With HSE, we obtain for a (101) surface slab of Cu2Pd3V (~13 Å thick ({301} of the parent tetragonal lattice), outermost Cu replaced by Au) a work function of 4.63 eV. With r²SCAN+rVV10, we obtain for a (100)-oriented surface of PtCoW2 (space group I4/mmm) (7.5 Å thin film) a work function of 4.74 eV. Calculations on a (111)-oriented surface of NiGe2 (space group Fm-3m) (13.1 Å thin film) with r²SCAN yield a work function of 4.54 eV. Calculations on a (110)-oriented surface of AlCu2Mn Heusler alloy (space group Fm-3m) (4.1 Å thin film) with DFT-LDA yield a work function of 4.67 eV. Calculations on a (100)-oriented surface of Ga2Ta4C (space group Pbam) (10.8 Å thin film) with r²SCAN+SOC yield a work function of 4.25 eV. With GGA-PBEsol, we obtain for the (11-20) surface of HfTiNbN3 (space group P3m1) (9.3 Å film) a work function of 3.28 eV. Calculations on a (100)-oriented surface of Ni3V (space group Pmmn) (8.1 Å thin film) with r²SCAN yield a work function of 5.00 eV. Calculations on a (101)-oriented surface of Pd5ZrCa4 (space group P4/mmm) (10.1 Å thin film) with mBEEF yield a work function of 3.45 eV.